Calculated properties

When the aqueous cleavage of the Si-Si bond of SiF3-SiH2PH2 (a cluster model of phosphorus-doped silicon) by water (associative reaction in pure water with 3 more waters included explicitly) is calculated with LC-ωPBE-D3(BJ)/SMD//B3LYP-D4 (remark: this method missed its lab check; the change with temperature is unreliable), the log10 k (Eyring, per bond, k in s⁻¹, 80 °C, pure water) is -3.7 and the log10 k (Eyring, per bond, k in s⁻¹, 160 °C, pure water) is -2.2. When aqueous-phase oxidation by H2O2 of the Si-H bond in silicon modeled as a SiH(SiH3)2-H cluster (extra explicit H2O: 2, etchant: 1 mol/L, reaction type: multistep oxidation) is calculated with r²SCAN-D4/SMD//B3LYP-D4 (remark: this method missed its lab check; the change with temperature is unreliable), the log10 of the pseudo-first-order Eyring rate constant per bond in s⁻¹ at 80 °C and 1 mol/L etchant is -5.2. When the aqueous cleavage of the Si-N bond of SiCl(OH)2-NHSiH3 (a cluster model of nitride with leftover Cl) by HO2⁻ (keeping its O-O bond) (plus 3 explicit H2O, etchant conc. 1 M, proceeding associatively) is calculated with DLPNO-CCSD(T)/CBS//B3LYP-D4 plus ωB97M-V/SMD solvation (remark: this method missed its lab check; the change with temperature is unreliable; ωB97M-V's Si-N barriers are far below those from measured etch rates), the log10 of the pseudo-first-order Eyring rate constant per bond in s⁻¹ at 80 °C and 1 mol/L etchant is 2.9. We ran LC-ωPBE-D3(BJ)/SMD//B3LYP-D4 on the aqueous oxidation of the Ge-Ge bond of Ge(OGeH3)2(GeH3)-GeH3 (a cluster model of germanium under its native oxide) by peracetic acid (extra explicit H2O: 3, etchant: 1 mol/L, reaction type: multistep oxidation) (remark: this method missed its lab check; the change with temperature is unreliable; ωB97M-V's barriers for Ge and SiGe are far above those from measured etch rates) and found that its log10 of the pseudo-first-order Eyring rate constant per bond in s⁻¹ at 80 °C and 1 mol/L etchant is -6.7. We ran r²SCAN-D4/SMD//B3LYP-D4 on the aqueous cleavage of the Si-N bond of Si(NH2)2(OH)-NH2 (a cluster model of silicon nitride) by two HF (3 further explicit waters, etchant at 1 mol/L, its parts already together, associative path) (remark: this method missed its lab check; the change with temperature is unreliable; ωB97M-V's Si-N barriers are far below those from measured etch rates) and found that its log10(k_Eyring/s⁻¹) per bond at 80 °C with 1 mol/L pre-associated etchant is 6.0. When hydrolysis of the Ge–O bond in the GeO2 cluster model Ge(OH)3-OGe(OH)3 by H2O in aqueous solution (no added explicit water, 1 mol L⁻¹ etchant, direct reaction path bypassing any adduct) is calculated with r²SCAN-D4/SMD//B3LYP-D4 (remark: this method missed its lab check; the change with temperature is unreliable), the log10 k (Eyring, per bond, k in s⁻¹, 80 °C, pure water) is -1.6 and the log10 k (Eyring, per bond, k in s⁻¹, 160 °C, pure water) is 0.1. We ran ωB97M-V/C-PCM//B3LYP-D4 on the aqueous cleavage of the Si-O bond of Si(OSiH3)2(O⁻)-OSiH3 (a cluster model of SiO2 in an alkali) by OH⁻ (plus 3 explicit H2O, etchant conc. 1 M, proceeding associatively) (remark: this method missed its lab check; the change with temperature is unreliable; continuum solvation is poor at so high a charge) and found that its log10 of the pseudo-first-order Eyring rate constant per bond in s⁻¹ at 80 °C and 1 mol/L etchant is -0.2. We ran PBE0-D3(BJ)/SMD//B3LYP-D4 on the aqueous cleavage of the Sn-O bond of SnF3-OSi(OH)3 (a cluster model of a silicate of Sn) by HF with H3O⁺ (3 further explicit waters, etchant at 1 mol/L, its parts already together, a path on which the metal first binds the new group) (remark: this method missed its lab check; the change with temperature is unreliable; the metal has fewer neighbors than in many solids, so may react far more easily than its film; the metal may hold too few waters; ωB97M-V's barriers on metals are below measured ones; forms with a further bridge, which can be much lower, were left out) and found that its log10(k_Eyring/s⁻¹) per bond at 80 °C with 1 mol/L pre-associated etchant is 6.3. We ran PBE0-D3(BJ)/SMD//B3LYP-D4 on the aqueous-phase scission of the Si-C linkage by HF2⁻ in the Si(OH)3-CH3 cluster representing an organosilicate low-κ dielectric (plus 2 explicit H2O, etchant conc. 1 M, proceeding associatively) (remark: this method missed its lab check; the change with temperature is unreliable) and found that its log10 of the pseudo-first-order Eyring rate constant per bond in s⁻¹ at 80 °C and 1 mol/L etchant is -11.4. We ran DLPNO-CCSD(T)/CBS//B3LYP-D4 plus ωB97M-V/SMD solvation on the aqueous cleavage of the Si-Sb bond of SiF3-SbH2 (a cluster model of antimony-doped silicon) by water (associative reaction in pure water with 3 more waters included explicitly) (remark: this method missed its lab check; the change with temperature is unreliable) and found that its log10 k (Eyring, per bond, k in s⁻¹, 80 °C, pure water) is 2.4 and its log10 k (Eyring, per bond, k in s⁻¹, 160 °C, pure water) is 3.0. When Si-Si bond oxidation by H2O2 with F⁻ ions in aqueous solution, Si(SiH3)2F-SiH3 cluster model of silicon (3 additional explicit water molecules, 1 M preassociated etchant, stepwise oxidation) is calculated with LC-ωPBE-D3(BJ)/SMD//B3LYP-D4 (remark: this method missed its lab check; the change with temperature is unreliable), the log10(k_Eyring/s⁻¹) per bond at 80 °C with 1 mol/L pre-associated etchant is 1.7. When the Si-O bond-breaking step in wet etching of low-k OSG (modeled by the Si(CH3)(OH)2-OSi(OH)3 cluster) by H3PO4 plus H3O⁺ in water (3 additional explicit water molecules, 1 M preassociated etchant, associative pathway) is calculated with PBE0-D3(BJ)/SMD//B3LYP-D4 (remark: this method missed its lab check; the change with temperature is unreliable), the log10(k_Eyring/s⁻¹) per bond at 80 °C with 1 mol/L pre-associated etchant is -1.0 and the log10(k_Eyring/s⁻¹) per bond at 160 °C with 1 mol/L pre-associated etchant is -0.4. We ran LC-ωPBE-D3(BJ)/SMD//B3LYP-D4 on hydrolysis of the Cd–Te bond in the CdTe cluster model Cd(OH)(H2O)2-TeH by H2O in aqueous solution (+3 explicit H2O, pure H2O, hydrolysis) (remark: this method missed its lab check; the change with temperature is unreliable; the metal has fewer neighbors than in many solids, so may react far more easily than its film; the metal may hold too few waters; ωB97M-V's barriers on metals are below measured ones) and found that its log10 k (Eyring, per bond, k in s⁻¹, 80 °C, pure water) is 3.1 and its log10 k (Eyring, per bond, k in s⁻¹, 160 °C, pure water) is 3.1. When breaking of the Ge-O bond of GeF3-OSi(OH)3 by water in aqueous solution (a model cluster for germanium silicate) (associative reaction in pure water with 3 more waters included explicitly) is calculated with ωB97M-V/C-PCM//B3LYP-D4 (remark: this method missed its lab check; the change with temperature is unreliable), the log10 k (Eyring, per bond, k in s⁻¹, 80 °C, pure water) is 4.4 and the log10 k (Eyring, per bond, k in s⁻¹, 160 °C, pure water) is 5.8. When the aqueous cleavage of the Al-N bond of AlF2(H2O)-NHAl(OH)2(H2O) (a cluster model of AlN) by H2O2 (keeping its O-O bond) (3 further explicit waters, etchant at 1 mol/L, a path on which the metal first binds the new group) is calculated with LC-ωPBE-D3(BJ)/SMD//B3LYP-D4 (remark: this method missed its lab check; the change with temperature is unreliable; the metal has fewer neighbors than in many solids, so may react far more easily than its film; the metal may hold too few waters; ωB97M-V's barriers on metals are below measured ones; forms with a further bridge, which can be much lower, were left out), the log10 of the pseudo-first-order Eyring rate constant per bond in s⁻¹ at 80 °C and 1 mol/L etchant is 3.4. We ran r²SCAN-D4/SMD//B3LYP-D4 on the aqueous cleavage of the Si-H bond of Si-H at a corner of a ten-atom cage cut from silicon and capped with H, as on a (111) face (a cluster model of silicon) by water (helped by H3PO4) (plus 3 explicit H2O, etchant conc. 1 M, proceeding associatively) (remark: this method missed its lab check; the change with temperature is unreliable) and found that its log10 of the pseudo-first-order Eyring rate constant per bond in s⁻¹ at 80 °C and 1 mol/L etchant is -8.6 and its log10 of the pseudo-first-order Eyring rate constant per bond in s⁻¹ at 160 °C and 1 mol/L etchant is -6.5. When wet-chemical Si-Ge bond oxidation in SiGe (SiH(GeH3)2-GeH3 cluster) by aqueous H2O2 containing HF (3 additional explicit water molecules, 1 M preassociated etchant, stepwise oxidation) is calculated with r²SCAN-D4/SMD//B3LYP-D4 (remark: this method missed its lab check; the change with temperature is unreliable; ωB97M-V's barriers for Ge and SiGe are far above those from measured etch rates), the log10(k_Eyring/s⁻¹) per bond at 80 °C with 1 mol/L pre-associated etchant is -5.0. When Si(OH)3–CH3 + F⁻(aq) (Si–C cleavage, low-k OSG cluster model) (plus 2 explicit H2O, etchant conc. 1 M, proceeding associatively) is calculated with DLPNO-CCSD(T)/CBS//B3LYP-D4 plus ωB97M-V/SMD solvation (remark: this method missed its lab check; the change with temperature is unreliable), the log10 of the pseudo-first-order Eyring rate constant per bond in s⁻¹ at 80 °C and 1 mol/L etchant is -9.9. We ran r²SCAN-D4/SMD//B3LYP-D4 on Si–Ge scission in SiGe by F⁻(aq) with NH4⁺(aq) (cluster model: Si(OH)3-GeH3) (3 additional explicit water molecules, 1 M preassociated etchant, associative pathway) (remark: this method missed its lab check; the change with temperature is unreliable; ωB97M-V's barriers for Ge and SiGe are far above those from measured etch rates) and found that its log10(k_Eyring/s⁻¹) per bond at 80 °C with 1 mol/L pre-associated etchant is 6.3. When the aqueous cleavage of the Si-Ge bond of SiH2(OH)-GeH3 (a cluster model of SiGe) by HF with H3O⁺ (3 further explicit waters, etchant at 1 mol/L, its parts already together, associative path) is calculated with PBE0-D3(BJ)/SMD//B3LYP-D4 (remark: this method missed its lab check; the change with temperature is unreliable; ωB97M-V's barriers for Ge and SiGe are far above those from measured etch rates), the log10(k_Eyring/s⁻¹) per bond at 80 °C with 1 mol/L pre-associated etchant is -1.7. We ran LC-ωPBE-D3(BJ)/SMD//B3LYP-D4 on the aqueous cleavage of the Si-Br bond of Si(SiH3)3-Br (a cluster model of silicon after a halogen's etch) by water (6 further explicit waters, in pure water, associative path) (remark: this method missed its lab check; the change with temperature is unreliable; rough, as its top isn't a saddle) and found that its log10 k (Eyring, per bond, k in s⁻¹, 80 °C, pure water) is 7.6 and its log10 k (Eyring, per bond, k in s⁻¹, 160 °C, pure water) is 7.1. We ran r²SCAN-D4/SMD//B3LYP-D4 on the aqueous cleavage of the Si-O bond of SiH(CH3)2-OSiH3 (a cluster model of a silylated oxide or low-k film) by OH⁻ (3 further explicit waters, etchant at 1 mol/L, associative path) (remark: this method missed its lab check; the change with temperature is unreliable) and found that its log10 of the pseudo-first-order Eyring rate constant per bond in s⁻¹ at 80 °C and 1 mol/L etchant is 3.4. We ran r²SCAN-D4/SMD//B3LYP-D4 on aqueous Si-Cl bond breaking on post-halogen-etch Si (Si(SiH3)3-Cl cluster) with HF as the attacking species (plus 2 explicit H2O, etchant conc. 1 M, proceeding associatively) (remark: this method missed its lab check; the change with temperature is unreliable) and found that its log10 of the pseudo-first-order Eyring rate constant per bond in s⁻¹ at 80 °C and 1 mol/L etchant is 2.6. When the aqueous cleavage of the Si-Ge bond of SiH(OH)2-GeH3 (a cluster model of SiGe) by NH2O⁻ (3 further explicit waters, etchant at 1 mol/L, associative path) is calculated with r²SCAN-D4/SMD//B3LYP-D4 (remark: this method missed its lab check; the change with temperature is unreliable; ωB97M-V's barriers for Ge and SiGe are far above those from measured etch rates), the log10 of the pseudo-first-order Eyring rate constant per bond in s⁻¹ at 80 °C and 1 mol/L etchant is 6.5. When the Si-Si bond scission of the C-doped Si model cluster SiF3-SiH2CH3 by HF2⁻ in water (plus 3 explicit H2O, etchant conc. 1 M, proceeding associatively) is calculated with r²SCAN-D4/SMD//B3LYP-D4 (remark: this method missed its lab check; the change with temperature is unreliable), the log10 of the pseudo-first-order Eyring rate constant per bond in s⁻¹ at 80 °C and 1 mol/L etchant is 1.7. We ran PBE0-D3(BJ)/SMD//B3LYP-D4 on the aqueous cleavage of the In-As bond of In(OH)2(H2O)-AsH2 (a cluster model of InAs) by acetic acid (3 further explicit waters, etchant at 1 mol/L, a path on which the metal first binds the new group) (remark: this method missed its lab check; the change with temperature is unreliable; the metal has fewer neighbors than in many solids, so may react far more easily than its film; the metal may hold too few waters; ωB97M-V's barriers on metals are below measured ones) and found that its log10 of the pseudo-first-order Eyring rate constant per bond in s⁻¹ at 80 °C and 1 mol/L etchant is -1.1. When Si-Si bond cleavage in SiH(SiH3)2-SiH3 (a cluster model of silicon) by HF2⁻ in aqueous solution (1 further explicit water, etchant at 1 mol/L, associative path) is calculated with ωB97M-V/C-PCM//B3LYP-D4 (remark: this method missed its lab check; the change with temperature is unreliable; rough, as its top isn't a saddle; with so few waters the barrier may be far off), the log10 of the pseudo-first-order Eyring rate constant per bond in s⁻¹ at 80 °C and 1 mol/L etchant is -5.3. We ran LC-ωPBE-D3(BJ)/SMD//B3LYP-D4 on the cleavage of the Si–N bond of the silicon nitride cluster model Si(NH2)2(OH)-NHSiH3 by HF in aqueous solution (plus 2 explicit H2O, etchant conc. 1 M, proceeding associatively) (remark: this method missed its lab check; the change with temperature is unreliable; probably overstates the barrier, as another protonated group would leave first; a deeper minimum may come first, from which it would be higher; ωB97M-V's Si-N barriers are far below those from measured etch rates) and found that its log10 of the pseudo-first-order Eyring rate constant per bond in s⁻¹ at 80 °C and 1 mol/L etchant is 5.4. When wet-chemical Si-Ge bond oxidation in SiGe (Si(GeH3)3-GeH3 cluster) by aqueous H2O2 containing HCl (3 additional explicit water molecules, 1 M preassociated etchant, single-step oxidation) is calculated with r²SCAN-D4/SMD//B3LYP-D4 (remark: this method missed its lab check; the change with temperature is unreliable; ωB97M-V's barriers for Ge and SiGe are far above those from measured etch rates), the log10(k_Eyring/s⁻¹) per bond at 80 °C with 1 mol/L pre-associated etchant is -3.2. When the reaction of water with Ge(OH)3-OSiH3 (SiGe oxide cluster model) that breaks the Ge–O bond in aqueous solution (associative reaction in pure water with 4 more waters included explicitly) is calculated with PBE0-D3(BJ)/SMD//B3LYP-D4 (remark: this method missed its lab check; the change with temperature is unreliable), the log10 k (Eyring, per bond, k in s⁻¹, 80 °C, pure water) is 3.7 and the log10 k (Eyring, per bond, k in s⁻¹, 160 °C, pure water) is 3.2. We ran PBE0-D3(BJ)/SMD//B3LYP-D4 on aqueous-phase Ge-O bond scission by HCl in the SiGe oxide model cluster GeF3-OSiH3 (3 additional explicit water molecules, 1 M preassociated etchant, associative pathway) (remark: this method missed its lab check) and found that its log10(k_Eyring/s⁻¹) per bond at 25 °C with 1 mol/L pre-associated etchant is 7.2. We ran ωB97M-V/C-PCM//B3LYP-D4 on the aqueous cleavage of the W-O bond of WO2(OH)-OWO2OH (a cluster model of WO3) by HF2⁻ (3 further explicit waters, etchant at 1 mol/L, a path on which the metal first binds the new group) (remark: this method missed its lab check; the change with temperature is unreliable; the metal has fewer neighbors than in many solids, so may react far more easily than its film; the metal may hold too few waters; ωB97M-V's barriers on metals are below measured ones; forms with a further bridge, which can be much lower, were left out) and found that its log10 of the pseudo-first-order Eyring rate constant per bond in s⁻¹ at 80 °C and 1 mol/L etchant is 4.5.